Computed values

O elimination from adsorbed RhO(chd), giving Rh(chd)* and O*, on Rh(100), chd: 1,3-cyclohexadiene by optB88-vdW//rev-vdW-DF2 (remark: the same calculation in rev-vdW-DF2 missed its lab check) => energy barrier for the surface reaction from the adsorbed initial state 0.21 eV
N_O-H complex near the a-SiO2/a-InGaZnO4 interface, distance from interface 2 into the amorphous InGaZnO4: 1.1 Å by hybrid DFT (HSE06) (remark: one site in one model; a metastable level; the glass itself may hold the carrier; this method missed its lab check) => (+1/0) charge transition level above the a-InGaZnO4 VBM 0.31 eV
tetragonal Si2W [#139], Ge diffusion via vacancies, Si-site substitutional–vacancy pair, vacancy also on the Si site by PBEsol on r2SCAN geometries (remark: not checked against measurements; activation energies built on it missed their lab check) => Em in the (001) plane 0.81 eV, upper bound on the migration barrier for three-dimensional diffusion 1.41 eV, E_saddle,max (solute hops) − E_min (solute–vacancy pair) 0.55 eV
gaseous Cu(acac)(NCMe)⁻, doublet, rearranged, anion of: (acetonitrile)(acetylacetonato)copper by ωB97X-D3(BJ) => Cu partial atomic charge (Hirshfeld) 0.28 e, net Hirshfeld spin population at the Cu site 0.11